compound & space group & functional & result & experimental value \\
\hline
Be$_3$V$_2$O$_8$ & #146 & DFT-r2SCAN & calculated density 3.08 g cm⁻³; cohesive energy 6.02 eV atom⁻¹ & - \\
Sc$_2$HfO$_5$ & #15 & DFT-r2SCAN & calculated density 5.87 g cm⁻³; E$_{hull}$ (compound itself excluded from the hull) 51 meV per atom; cohesive energy 7.37 eV atom⁻¹ & - \\
ordered NiGe$_{0.25}$Si$_{1.75}$ & #215 & DFT-r2SCAN & calculated density 5.25 g cm⁻³; E$_{hull}$ (compound itself excluded from the hull) 37 meV per atom; cohesive energy 4.90 eV atom⁻¹; DOS at E$_F$ 0.29 per eV per atom & - \\
Rb$_3$Au$_3$Zn$_4$ & #164 & DFT-r2SCAN & calculated density 6.21 g cm⁻³; E$_{hull}$ (compound itself excluded from the hull) 17 meV per atom; DOS at E$_F$ 0.27 per eV per atom & - \\
Sr$_2$La$_3$Nb$_3$O$_{14}$ & #5 & DFT-r2SCAN & calculated density 5.65 g cm⁻³; E$_{hull}$ (compound itself excluded from the hull) 33 meV per atom; cohesive energy 6.73 eV atom⁻¹ & - \\
Se8S & C2 & DFT-r2SCAN & calculated density 4.22 g cm⁻³; E$_{hull}$ (compound itself excluded from the hull) 12 meV per atom; cohesive energy 2.56 eV atom⁻¹ & - \\
AcMg2In & Fm-3m & DFT-PBEsol & calculated density 6.08 g cm⁻³; E$_{hull}$ (compound itself excluded from the hull) 164 meV per atom; DOS at E$_F$ 0.38 per eV per atom & - \\
KCoMn$_2$O$_6$ & #162 & r2SCAN+U & calculated density 3.77 g cm⁻³; E$_{hull}$ (compound itself excluded from the hull) -55 meV per atom & - \\
CaRe2O8 & P213 & DFT-r2SCAN & calculated density 4.02 g cm⁻³; E$_{hull}$ (compound itself excluded from the hull) 6 meV per atom; cohesive energy 5.78 eV atom⁻¹ & CaRe2O8 (phase not stated): density 4.94 g/cm³ \\
Ti$_9$Ge$_7$ & #121 & DFT-r2SCAN & calculated density 6.17 g cm⁻³; E$_{hull}$ (compound itself excluded from the hull) 100 meV per atom; cohesive energy 4.97 eV atom⁻¹; DOS at E$_F$ 0.36 per eV per atom & - \\
TiCuGe & #62 & r2SCAN+rVV10 & calculated density 7.16 g cm⁻³; E$_{hull}$ (compound itself excluded from the hull) 22 meV per atom; cohesive energy 4.85 eV atom⁻¹; DOS at E$_F$ 0.59 per eV per atom & - \\
InNbI$_3$ & #2 & r2SCAN+rVV10 & calculated density 5.92 g cm⁻³; E$_{hull}$ (compound itself excluded from the hull) 112 meV per atom; cohesive energy 3.22 eV atom⁻¹ & - \\
Sc3MoN4 & P2/c & DFT-r2SCAN & calculated density 5.46 g cm⁻³; E$_{hull}$ (compound itself excluded from the hull) -7 meV per atom; cohesive energy 6.39 eV atom⁻¹ & - \\
SbO$_2$ & #155 & r2SCAN+rVV10 & calculated density 6.13 g cm⁻³; E$_{hull}$ (compound itself excluded from the hull) 213 meV per atom; cohesive energy 4.19 eV atom⁻¹; DOS at E$_F$ 0.11 per eV per atom & SbO2 (orthorhombic, Pna21): density 6.64 g/cm³ (298 K); SbO2 (phase not stated): cohesive energy 4.1853 eV per atom (0 K) \\
MoO$_2$F & #176 & r2SCAN+U & calculated density 3.88 g cm⁻³; E$_{hull}$ (compound itself excluded from the hull) 22 meV per atom & - \\
Ba$_3$Nb$_6$Si$_4$O$_{26}$ & #189 & DFT-r2SCAN & calculated density 4.55 g cm⁻³; E$_{hull}$ (compound itself excluded from the hull) -14 meV per atom; cohesive energy 6.62 eV atom⁻¹ & - \\